Calculated properties

Mg4Pd6SnPb in C2/m; r2SCAN+rVV10+SOC (remark: doubtful: it includes the strain energy of another functional's geometry); energy of mixing from Mg2Pd3Sn and Mg2Pd3Pb in the P-3m1 structure -0.662 meV/atom